Calculated properties

At the mTASK level, rhodium bismuth selenide (RhBiSe) (P213) shows an optical absorption threshold at 10 per micron of 1.226 eV, a reflectance R at λ = 589 nm of 53.25 %, an index of refraction at 589 nm of 4.461, an imaginary part of the refractive index at 589 nm of 2.889, an index of refraction at 193 nm of 1.214 and an imaginary part of the refractive index at 193 nm of 1.988.
According to r2SCAN, ZrSeTe (I212121) (uniaxial ε_[010] = +1%, ε⊥ = 0) has an optical absorption threshold at 10 per micron of 1.940 eV, a reflectance R at λ = 589 nm of 29.84 %, an index of refraction at 589 nm of 3.329, an imaginary part of the refractive index at 589 nm of 0.490, an index of refraction at 193 nm of 1.542 and an imaginary part of the refractive index at 193 nm of 1.151.
At the PBEsol level, strontium magnesium chloride (Sr2MgCl6) (C2/m) shows an optical absorption threshold at 10 per micron of 5.742 eV, a reflectance R at λ = 589 nm of 9.894 %, an index of refraction at 589 nm of 1.918, an imaginary part of the refractive index at 589 nm of 0.000, an index of refraction at 193 nm of 2.618 and an imaginary part of the refractive index at 193 nm of 0.443.
According to PBEsol, Al2SbP (I-42d) (external pressure of 1 GPa) has an optical absorption threshold at 10 per micron of 2.244 eV, a reflectance R at λ = 589 nm of 35.48 %, an index of refraction at 589 nm of 3.911, an imaginary part of the refractive index at 589 nm of 0.357, an index of refraction at 193 nm of 0.994 and an imaginary part of the refractive index at 193 nm of 2.531.
At the r2SCAN level, cesium sodium cadmium fluoride (CsNa2CdF5) (Immm) shows an optical absorption threshold at 10 per micron of 6.574 eV, a reflectance R at λ = 589 nm of 3.642 %, an index of refraction at 589 nm of 1.472, an imaginary part of the refractive index at 589 nm of 0.000, an index of refraction at 193 nm of 1.702 and an imaginary part of the refractive index at 193 nm of 0.125.
At the r2SCAN level, ordered chalcopyrite zinc tin phosphide (+2% biaxial strain parallel to (001)) shows an optical absorption threshold at 10 per micron of 2.120 eV, a reflectance R at λ = 589 nm of 37.49 %, an index of refraction at 589 nm of 4.110, an imaginary part of the refractive index at 589 nm of 0.437, an index of refraction at 193 nm of 1.506 and an imaginary part of the refractive index at 193 nm of 2.552.
At the HSE06 level, YbFCl (P4/nmm) (external pressure of 12 GPa) shows an optical absorption threshold at 10 per micron of 9.074 eV, a reflectance R at λ = 589 nm of 8.063 %, an index of refraction at 589 nm of 1.793, an imaginary part of the refractive index at 589 nm of 0.000, an index of refraction at 193 nm of 1.978 and an imaginary part of the refractive index at 193 nm of 0.000.
At the r2SCAN level, magnesium zinc telluride (Mg4ZnTe5) (R-3m) shows an optical absorption threshold at 10 per micron of 2.307 eV, a reflectance R at λ = 589 nm of 32.58 %, an index of refraction at 589 nm of 3.650, an imaginary part of the refractive index at 589 nm of 0.180, an index of refraction at 193 nm of 1.696 and an imaginary part of the refractive index at 193 nm of 2.634.